Calculated properties

According to PBE0-D3(BJ)/SMD//B3LYP-D4, the hydrolytic cleavage of the Si–H bond in Si(OH)2F-H in liquid water (in pure water, 3 extra waters treated explicitly, associative pathway other than the most favorable one found) (remark: this method missed its lab check) has a Gibbs free energy barrier at 25 °C (largest rise from the reactants or any preceding minimum) of 83.3 kJ/mol. According to LC-ωPBE-D3(BJ)/SMD//B3LYP-D4, aqueous-phase B–O bond scission by H2O, assisted by H3PO4, in the B(OH)2–OSi(OH)3 cluster model of borosilicate glass (associative alternative to the lowest reaction path identified, at 1 M etchant with 3 more explicit waters) (remark: this method missed its lab check) has a Gibbs free energy barrier at 25 °C (largest rise from the reactants or any preceding minimum) of 52.5 kJ/mol. According to r²SCAN, an O atom (bonded to 2 In and 1 Ga; 3.03 Å from the defect) at an O vacancy holding two H (charge +2; as one H on metal and a hydroxyl; the missing O was bonded to 2 In, 1 Ga and 1 Zn; nearest metals Ga at 1.7 Å, Zn at 2.0 Å, In at 2.6 Å, In at 2.9 Å and Ga at 3.1 Å) in reduced-density amorphous InGaZnO4 (ρ = 5.53 g cm⁻³) (remark: such values missed their lab check; a learned potential made the glass) has a ¹⁷O QCC (C_Q) of 3.29 MHz and an EFG asymmetry parameter η of 0.58. At the r²SCAN level, zinc-blende Ge0.5Si0.5 [F-43m] (modeled as an ordered crystal) shows a Si-Ge bond length (4 nearest Ge atoms) of 2.40 Å and a Si–Ge bond-stretching stiffness for each of the 4 Ge atoms closest to Si of 7.3 eV/Å². At the LAK on r2SCAN geometries level, an O atom (bonded to 2 In and 1 Ga at 1.93 to 2.22 Å) in In-Ga-Zn oxide (amorphous, 5:1:3 metal atomic ratio) (pristine structure from quench run 3) (remark: such values missed their lab check; a learned potential made the glass) shows a ¹⁷O QCC (C_Q) of -3.25 MHz. According to r2SCAN+rVV10, H2O adsorbed on fluorinated wurtzite ZnO(0001), with 5.6 bridging F per nm² (coverage 0.92 per nm², intact) (remark: not checked against measurements; the slab has an unscreened polarization field; a bond of the surface opens) has an E_ads (negative for stable adsorption) of -1.15 eV. At the scalar-relativistic r2SCAN level, a pair of neutral He and As atoms in vacuum (μ < 0 if As is δ−, lowest-energy electronic solution found) shows an electric dipole moment at an internuclear distance of 1.3 Å of -1.27 D, an electric dipole moment at an internuclear distance of 1.4 Å of -1.15 D, an electric dipole moment at an internuclear distance of 1.5 Å of -1.03 D, an electric dipole moment at an internuclear distance of 1.6 Å of -0.91 D, an electric dipole moment at an internuclear distance of 1.8 Å of -1.41 D and an electric dipole moment at an internuclear distance of 2 Å of -0.98 D. According to transition-state theory on rev-vdW-DF2//r2SCAN+rVV10, the reaction HfCp(NMe2)3 → Hf(C5H5)(NMe2)2* + NMe2* (HfCp(NMe2)3 = (cyclopentadienyl)tris(dimethylamido)hafnium) on clean W(110) (surface cell area 1.13 nm², p = 10 Pa) (remark: this method missed its lab check on sticking probabilities; crowded by its periodic images; the adsorbed molecule has a nearly broken bond; with estimated vibrations) has a decadic logarithm of the rate coefficient in s⁻¹ for reaction out of the adsorbed state at 250 °C of -0.6. According to CCSD(T)//ωB97X-D3(BJ), the metathesis reaction IrF6 + AlH3 → IrHF5 + AlH2F in the gas phase (remark: not checked against measurements; strong spin-orbit coupling is left out) has a molar reaction enthalpy ΔrH at T = 298 K of -211.9 kJ/mol. According to HISS, an O DB (two Al backbonds) + H near the a-Al2O3/ML-WSe2 interface (1.5 Å from interface 1 on the amorphous Al2O3 side) (remark: one site in one model; shallow levels aren't counted; a lower structure may be missing) has a q (stable for all EF in the 1L-WSe2 gap) of 0.00 e. At the PBEsol ΔSCF on r2SCAN+rVV10 geometries level, a Pt atom (in C8H13Pt; bonded to 3 C, and to 3 Mo of the surface) of the adsorbed product of the step Pt(MeCp)Me3 → Pt(MeCp)Me2* + Me* on clean Mo(110) (θ = 0.89 nm⁻²) (remark: its lab check passed, but had no case like this; its calibration, in a metal, may not carry over; the product may have lower forms; less sure for a transition metal in a compound) shows an EB(Pt 4f7/2) (EF = 0, calibrated to one experimental line) of 72.02 eV. At the r2SCAN+rVV10 level, polar orthorhombic (Pca21) Hf0.5Zr0.5O2 with Cd on 3.12% of the cation sites and compensating vacancies on 1.56% of the O sites (fully relaxed, one Zr16Hf15CdO63 SQS, lowest unconstrained polarization switching pathway found for 32 f.u.) (remark: not checked against measurements) shows a ferroelectric switching barrier of 45.8 meV per formula unit. At the HSE level, fluorine incorporated in place of oxygen in an amorphous oxide of In, Ga and Zn in the atomic ratio 2:2:1 (O site originally coordinated by Ga (1.93 Å), two In (2.09 and 2.15 Å) and Zn (2.15 Å)) (remark: a learned potential made the glass; not checked against measurements; one site in one model; includes a lasting rearrangement of the glass) shows an E_CBM - E(-1/+1) of -0.65 eV. At the rev-vdW-DF2//r2SCAN+rVV10 level, O2 adsorbed on bare anatase TiO2(101) (coverage 0.86 per nm², intact) (remark: not checked against measurements) shows an E_ads (negative for stable adsorption) of -0.17 eV. At the r²SCAN level, bulk SiGe (F-43m) in which Ga substitutes for 6.25% of the Ge (N_Ga = 1.5×10²¹ cm⁻³) (ordered alloy, periodic dopants in charge state q = 0, undoped lattice parameters from r2SCAN) (remark: not checked against measurements) shows a SOC-induced change in E_VBM − EF (undoped host, rigid-band approximation, same hole concentration) of 0.056 eV. According to rev-vdW-DF2, the reaction Rh(C2H4)(Cp)* → Rh(Cp)* + C2H4* on Si-terminated MnP-type RhSi(011) (axes b < a < c) (remark: this method puts whole depositions too far uphill) has a ΔE of reaction with adsorbates at infinite separation of -0.68 eV. According to HSE, ZrO2 with the monoclinic P21/c structure, Yb acceptors on 12.5% of the cation sublattice, O-site vacancies (3.12%) providing charge compensation (zero stress, one Zr28Yb4O62 special quasirandom structure (SQS)) (remark: not checked against measurements) has a tr(ε∞)/3 of 4.36. At the r2SCAN+rVV10 level, a fully strained (unrelaxed in-plane) epitaxial Co layer on Al(111) (film thickness of 2 monolayers) shows a workfunction of 4.25 eV, a minimum interatomic distance between the first monolayer and substrate Al of 2.49 Å, an unsigned Hirshfeld spin moment per atom in the outermost layer of 2.09 μB and an εd − EF (top layer) of -1.92 eV. According to transition-state theory on r2SCAN-D4//PBE0-D3(BJ) with Lindemann falloff, the gas-phase reaction SiI3OCH3 → SiHI3 + HCHO (remark: the same calculation in ωB97M-V missed its lab check on main-group rates) has a lg(k/s⁻¹) at 300 °C in 100 Pa of N2 of -15.3. According to HSE06 on r2SCAN+rVV10 geometries, a free-standing (110) slab of tetragonal (P42/nmc) Hf0.5Zr0.5O2 with 6 cation layers (orientation given in the axes of a 3.6 × 3.6 × 5.2 Å cell, Hf planes alternating with Zr planes, 2 H2O per surface, in-plane cell area 26 Å²) (remark: not checked against measurements; it may have no barrier to the lower form; only metastable) has a total energy referenced to the bulk monoclinic (P21/c) crystal and isolated H2O molecules at T = 0 K of 89.4 meV per cation. According to r²SCAN, an interstitial N2 molecule in amorphous In-Ga-Zn oxide (In:Ga:Zn = 2:1:1) (at a site beside a void where it rests at charge 0 as an N2 molecule, with N bonded to Zn at 2.24 Å, and N bonded to no metal, Fermi level at the conduction band minimum, against N2 gas) (remark: a learned potential made the glass; not checked against measurements; without dispersion; one site in one model) has an energy required to form the defect in charge state 0 of 1.13 eV. According to ωB97X-D3(BJ), gaseous BiI2 (name: bismuth diiodide) has a net Hirshfeld charge on the Bi atom of 0.29 e, a Hirshfeld charge per I atom of -0.15 e, a Hirshfeld spin population ρ_spin(Bi) of 0.82 and a Hirshfeld spin population ρ_spin of each I of 0.09. At the rev-vdW-DF2 level, CNH(ads) on Al3Ta(110) with Al termination (remark: this method missed its lab check) shows a formation energy taking CH4(g), NH3(g) and H2(g) as reference states of 2.30 eV. At the ωB97M-V//ωB97X-D3(BJ) level, the gas-phase dissociation Zr(NMe2)(OH)3⁺ → Zr(OH)3⁺ + NMe2 (remark: not checked against measurements) shows a reaction energy for dissociation at 0 K of 2.64 eV. At the GGA-PBEsol level, the H-doped asymmetric Σ75 (3 -4 0)/(2 -11 10) grain boundary (52.2°) in CsCl-type RuAl (lowest-energy configuration from the search, coverage 3.0 nm⁻²) (remark: not checked against measurements; a lower structure may exist) shows a mean segregation energy E_seg per solute atom referenced to the lowest-energy site in bulk RuAl (negative = favorable) of -0.62 eV. According to PBE0-D3(BJ)//ωB97X-D3(BJ), the gas-phase ion-pair formation e⁻ + IrCp(OH2) → Ir(OH2)⁺ + Cp⁻ + e⁻ (remark: not checked against measurements; includes a large, rough spin-orbit shift; a ground state's spin is unsure) has a 0 K thermochemical threshold energy of 9.03 eV. At the PBEsol ΔSCF on r2SCAN+rVV10 geometries level, a Si atom (in H5NSi3; bonded to 2 H and N, and to 3 Co of the surface; one of 2 alike) of reacted trisilylamine (split into H8NSi3 (on Co) and H (on Co)) on clean Co(0001) (θ = 1.19 nm⁻²) (remark: its lab check passed, but had no case like this; other products may be lower) shows an EB(Si 2p3/2) (EF = 0, calibrated to one experimental line) of 100.09 eV. According to r2SCAN+rVV10, the Cu_3 cluster on NH2/H-terminated Si(100)-(2×1) (one NH2 and one H per dimer, all NH2 on the same side of the dimer row) (unreacted adsorbed state) (remark: this method missed its lab check; may include a change of the surface itself; an atom lies within the surface; rests on an intact structure that is metastable against reacting with the surface; the flat form may be barely stable, or a saddle) has an energy of the heaped or upright form less the flat-lying form of 0.16 eV. At the RPBE ΔSCF on r2SCAN+rVV10 geometries level, a surface Si atom (bonded to 4 Ni and Si, and to O of the adsorbate; 0.1 Å below the adsorbate-free surface's top heavy atom) beside reacted Cr(CO)6 (split into C5CrO5 (on Ni and Si) and CO (on Ni)) on bare NiSi(010), in the setting Pnma, whose b is the shortest axis (coverage 0.89 per nm²) (remark: its lab check passed, but had no case like this; the thin slab distorts; the surface is metastable, as it has a lower form; other products may be lower) shows an EB(Si 2p3/2) (EF = 0, calibrated to one experimental line) of 100.09 eV and a ΔEB(Si 2p3/2) relative to the substrate line of 0.41 eV. According to r²SCAN, GaAs [F-43m] (shear plane (001), shear direction [110], remaining stresses zero) has a true (Cauchy) shear stress when sheared by 21% of 10.3 GPa, a true (Cauchy) shear stress when sheared by 24.5% of 11.2 GPa, a true (Cauchy) shear stress when sheared by 28% of 11.6 GPa, a true (Cauchy) shear stress when sheared by 31.5% of 11.5 GPa and a true (Cauchy) shear stress when sheared by 35% of 8.72 GPa. According to r2SCAN on r2SCAN+rVV10 geometries, a surface O atom (bonded to 2 Al, and to Hf of the adsorbate; accepting an H bond from O; level with the adsorbate-free surface's top heavy atom) beside the adsorbed product of the step O-H* + HfI4 → O-HfI3* + HI on surface-hydroxylated (0001) α-Al2O3 (areal density of bridging OH = 15.3 nm⁻²) (θ = 0.73 nm⁻²) (remark: the product may have lower forms) has a ground-state Bader charge of O of -1.43 e and a Bader charge on core-ionised O, counting the hole's positive charge of -0.85 e. At the transition-state theory on optB88-vdW//r2SCAN+rVV10 level, the reaction N-H* + SiH2(NEt2)2 → N-SiH2(NEt2)* + HNEt2 (SiH2(NEt2)2 = bis(diethylamino)silane) on amorphous Si3N4 with surface densities of 4.3 NH2 and 4.3 NH per nm² (surface cell area 2.33 nm², p = 10 Pa) (remark: r2SCAN+rVV10 missed its lab check on sticking probabilities; its edge-sharing tetrahedra may be unusually reactive; one patch of a glass that a learned potential made; the slab has a lower form) shows an Arrhenius activation energy of the reaction from the adsorbed state at 250 °C of 1.36 eV, a decadic logarithm of the rate coefficient in s⁻¹ for reaction out of the adsorbed state at 250 °C of -1.5, a base-10 logarithm of the reverse rate coefficient in s⁻¹ at 250 °C of -2.5 and a log10 of the fraction of impinging molecules that react at 250 °C of -10.7.